DFT results

| formula | space group | method | result |
|---|---|---|---|
| Ir-Pd-Zn compound Ir$_2$PdZn$_9$ | P4/mmm | r2SCAN meta-GGA | number of 5d electrons per iridium atom in filled states 8.6; centre of gravity of the occupied Ir 5d states with respect to the Fermi energy -2.72 eV; number of 4d electrons per palladium atom in filled states 9.6; centre of gravity of the occupied Pd 4d states with respect to the Fermi energy -3.51 eV; number of 3d electrons per zinc atom in filled states 10; centre of gravity of the occupied Zn 3d states with respect to the Fermi energy -7.77 eV |
| Sr-Pd compound SrPd | Cmcm | r2SCAN meta-GGA | number of 4d electrons per palladium atom in filled states 9.7; centre of gravity of the occupied Pd 4d states with respect to the Fermi energy -2.35 eV |
| Gd(OH)S | P21/m | r2SCAN meta-GGA | number of 5d electrons per gadolinium atom in filled states 1.5; occupied Gd 5d band center relative to the valence band maximum -3.30 eV; number of 4f electrons per gadolinium atom in filled states 7.1; occupied Gd 4f band center relative to the valence band maximum -3.73 eV; number of 2p electrons per oxygen atom in filled states 4.9; occupied O 2p band center relative to the valence band maximum -4.26 eV |
| Rh-Zn-Sn compound Rh$_2$ZnSn | P4/mmm | r2SCAN meta-GGA | number of 4d electrons per rhodium atom in filled states 8.6; centre of gravity of the occupied Rh 4d states with respect to the Fermi energy -2.63 eV; number of 3d electrons per zinc atom in filled states 10; centre of gravity of the occupied Zn 3d states with respect to the Fermi energy -7.38 eV; number of 5s electrons per tin atom in filled states 1.3; centre of gravity of the occupied Sn 5s states with respect to the Fermi energy -8.92 eV |
| In-Ga-Sn compound In$_2$GaSn | P4/mmm | r2SCAN meta-GGA | number of 5s electrons per indium atom in filled states 1.3; centre of gravity of the occupied In 5s states with respect to the Fermi energy -4.67 eV; number of 5p electrons per indium atom in filled states 1.7; centre of gravity of the occupied In 5p states with respect to the Fermi energy -3.95 eV; number of 4s electrons per gallium atom in filled states 1.5; centre of gravity of the occupied Ga 4s states with respect to the Fermi energy -5.00 eV |
| potassium strontium neptunium oxide K$_2$Sr$_2$NpO$_6$ | C2/m | r2SCAN+U | number of 3p electrons per potassium atom in filled states 6.0; occupied K 3p band center relative to the valence band maximum -12.47 eV; number of 6d electrons per neptunium atom in filled states 1.7; occupied Np 6d band center relative to the valence band maximum -2.59 eV; number of 5f electrons per neptunium atom in filled states 3.5; occupied Np 5f band center relative to the valence band maximum -1.04 eV |
| Ti-Au-Zn compound Ti$_3$Au$_2$Zn$_4$ | C2/m | r2SCAN meta-GGA | number of 3d electrons per titanium atom in filled states 3.1; centre of gravity of the occupied Ti 3d states with respect to the Fermi energy -1.61 eV; number of 5d electrons per gold atom in filled states 9.6; centre of gravity of the occupied Au 5d states with respect to the Fermi energy -5.35 eV; number of 3d electrons per zinc atom in filled states 9.9; centre of gravity of the occupied Zn 3d states with respect to the Fermi energy -7.49 eV |
| tungsten aluminum silicide W$_3$Al$_2$Si$_4$ | C2 | r2SCAN meta-GGA | number of 5d electrons per tungsten atom in filled states 5.4; centre of gravity of the occupied W 5d states with respect to the Fermi energy -2.87 eV; number of 3p electrons per aluminum atom in filled states 2.1; centre of gravity of the occupied Al 3p states with respect to the Fermi energy -4.74 eV; number of 3p electrons per silicon atom in filled states 2.7; centre of gravity of the occupied Si 3p states with respect to the Fermi energy -4.60 eV |
| yttrium titanium germanide YTi$_6$Ge$_4$ | R-3m | r2SCAN meta-GGA | number of 4d electrons per yttrium atom in filled states 2.3; centre of gravity of the occupied Y 4d states with respect to the Fermi energy -2.40 eV; number of 3d electrons per titanium atom in filled states 2.9; centre of gravity of the occupied Ti 3d states with respect to the Fermi energy -1.62 eV; number of 4s electrons per germanium atom in filled states 1.4; centre of gravity of the occupied Ge 4s states with respect to the Fermi energy -8.95 eV |
| Y$_2$(CN$_2$)$_3$ | C2/m | r2SCAN meta-GGA | number of 4d electrons per yttrium atom in filled states 1.3; occupied Y 4d band center relative to the valence band maximum -4.07 eV; number of 2p electrons per carbon atom in filled states 1.9; occupied C 2p band center relative to the valence band maximum -5.04 eV; number of 2p electrons per nitrogen atom in filled states 3.9; occupied N 2p band center relative to the valence band maximum -3.57 eV |
| lanthanum hydride La$_2$H$_5$ | I4$_1$/amd | r2SCAN meta-GGA | number of 5d electrons per lanthanum atom in filled states 1.9; centre of gravity of the occupied La 5d states with respect to the Fermi energy -3.95 eV; number of 4f electrons per lanthanum atom in filled states 0.2; centre of gravity of the occupied La 4f states with respect to the Fermi energy -3.29 eV; number of 1s electrons per hydrogen atom in filled states 1.1; centre of gravity of the occupied H 1s states with respect to the Fermi energy -4.55 eV |
| Y-Ni-Ga compound Y$_2$NiGa$_7$ | P4mm | r2SCAN meta-GGA | number of 4d electrons per yttrium atom in filled states 2.1; centre of gravity of the occupied Y 4d states with respect to the Fermi energy -2.75 eV; number of 3d electrons per nickel atom in filled states 8.9; centre of gravity of the occupied Ni 3d states with respect to the Fermi energy -2.23 eV; number of 4s electrons per gallium atom in filled states 1.0; centre of gravity of the occupied Ga 4s states with respect to the Fermi energy -7.05 eV |
| triclinic C₂H₈AgN₂O₄Re | No. 2 | r2SCAN+rVV10 | number of 2p electrons per oxygen atom in filled states 4.7; occupied O 2p band center relative to the valence band maximum -3.61 eV; number of 2p electrons per nitrogen atom in filled states 4.0; occupied N 2p band center relative to the valence band maximum -5.70 eV; number of 1s electrons per hydrogen atom in filled states 0.6; occupied H 1s band center relative to the valence band maximum -6.07 eV |
| C$_{15}$H$_{13}$Br$_4$NO$_4$ | P-1 | r2SCAN+rVV10 | number of 2p electrons per nitrogen atom in filled states 3.5; occupied N 2p band center relative to the valence band maximum -3.61 eV; number of 4p electrons per bromine atom in filled states 5.0; occupied Br 4p band center relative to the valence band maximum -2.33 eV |
| cesium iridium oxide CsIrO$_4$ | I4$_1$/a | r2SCAN meta-GGA | number of 5p electrons per cesium atom in filled states 5.9; occupied Cs 5p band center relative to the valence band maximum -7.18 eV; number of 5d electrons per iridium atom in filled states 5.8; occupied Ir 5d band center relative to the valence band maximum -6.66 eV; number of 2p electrons per oxygen atom in filled states 4.7; occupied O 2p band center relative to the valence band maximum -3.88 eV |
| yttrium manganese germanide Y$_2$Mn$_3$Ge$_5$ | Ibam | r2SCAN meta-GGA | number of 4p electrons per germanium atom in filled states 3.0; centre of gravity of the occupied Ge 4p states with respect to the Fermi energy -3.50 eV |